Computed values

Nb2PtTe6 in C2/m, monoclinic; r2SCAN+D3(BJ); unit cell dimension a 14.30 angstrom; b 3.713 angstrom; c lattice constant 9.225 angstrom; D_calc 8.023 g/cm3; average distance from each atom to its closest neighbor 2.722 angstrom; conventional unit-cell parameter β 104.3 deg
ZrNb2Se6 in C2/m, monoclinic; r2SCAN+D3(BJ); D_calc 5.880 g/cm3; average distance from each atom to its closest neighbor 2.608 angstrom; unit cell dimension a 16.40 angstrom; b 3.575 angstrom; c lattice constant 7.599 angstrom; conventional unit-cell parameter β 107.9 deg
Ga4CuPd3La2 in P-4m2, tetragonal; DFT-PBEsol; enthalpy of formation -0.73 eV per atom
K2PtCl6 (potassium hexachloroplatinate) in P4/mnc, tetragonal; DFT-PBEsol; static relative permittivity 8.1
Zr2LaMg3 in P4/mmm, tetragonal; rVV10; D(E) averaged from about 0.2 eV below to about 0.2 eV above EF 1.139 states/eV per atom
CsMnFeCl6 in P312; DFT (r2SCAN) (remark: not the ground state); magnetization M 1.11 Bohr magnetons per atom
ordered CdSe0.25S0.25Te0.5 in Aem2, orthorhombic; hybrid DFT (HSE06); electron band mass 0.11 m_0
W2ReS6 in P-6m2; rVV10; cell volume per atom 19.0 A^3/atom